First-principles data

SrMg<sub>4</sub>Si<sub>2</sub> (#136) by DFT-r2SCAN => mean Sr Bader volume 20.5 Å^3, mean Mg Bader volume 9.2 Å^3, mean Si Bader volume 47.6 Å^3
Co<sub>3</sub>Al<sub>3</sub>Si<sub>4</sub> (#229) by DFT-r2SCAN => mean Co Bader volume 18.6 Å^3, mean Al Bader volume 7.1 Å^3, mean Si Bader volume 13.2 Å^3
Mg<sub>2</sub>Rh<sub>5</sub>Si<sub>3</sub> (#36) by DFT-r2SCAN => mean Mg Bader volume 5.3 Å^3, mean Rh Bader volume 19.2 Å^3, mean Si Bader volume 11.8 Å^3
C<sub>5</sub>H<sub>3</sub>Cl<sub>2</sub>HgI<sub>2</sub>N (#15) by r²SCAN+rVV10 => mean Hg Bader volume 25.6 Å^3, mean C Bader volume 9.8 Å^3, mean N Bader volume 15.3 Å^3, mean H Bader volume 6.1 Å^3, mean I Bader volume 47.6 Å^3, mean Cl Bader volume 31.1 Å^3
Ba<sub>4</sub>Pd<sub>3</sub>ThO<sub>12</sub> (#166) by DFT-r2SCAN => mean Ba Bader volume 23.7 Å^3, mean Pd Bader volume 10.6 Å^3, mean Th Bader volume 16.8 Å^3, mean O Bader volume 13.4 Å^3
RhPt<sub>12</sub>Sb<sub>3</sub> (#123) by DFT-r2SCAN => mean Rh Bader volume 13.9 Å^3, mean Pt Bader volume 16.8 Å^3, mean Sb Bader volume 15.2 Å^3
Sr<sub>4</sub>IrGa<sub>3</sub> (#25) by DFT-r2SCAN => mean Sr Bader volume 22.8 Å^3, mean Ir Bader volume 39.8 Å^3, mean Ga Bader volume 35.4 Å^3
C<sub>13</sub>H<sub>14</sub>Cl<sub>2</sub>F<sub>6</sub>N<sub>3</sub>P (#2) by r²SCAN+rVV10 => mean C Bader volume 9.5 Å^3, mean H Bader volume 5.9 Å^3, mean P Bader volume 2.2 Å^3, mean N Bader volume 12.1 Å^3, mean Cl Bader volume 28.0 Å^3, mean F Bader volume 14.8 Å^3
Pd<sub>5</sub>InSi (#123) by DFT-r2SCAN => mean Pd Bader volume 16.9 Å^3, mean In Bader volume 14.8 Å^3, mean Si Bader volume 10.0 Å^3
CuInHfTe<sub>3</sub> (#62) by r²SCAN+rVV10 => mean Cu Bader volume 14.9 Å^3, mean In Bader volume 27.4 Å^3, mean Hf Bader volume 14.9 Å^3, mean Te Bader volume 36.7 Å^3
Mn<sub>2</sub>InO<sub>5</sub> (#63) by r²SCAN+U => mean Mn Bader volume 7.6 Å^3, mean In Bader volume 12.2 Å^3, mean O Bader volume 13.6 Å^3
FeAlB (#51) by DFT-r2SCAN => mean Fe Bader volume 13.0 Å^3, mean Al Bader volume 4.3 Å^3, mean B Bader volume 11.7 Å^3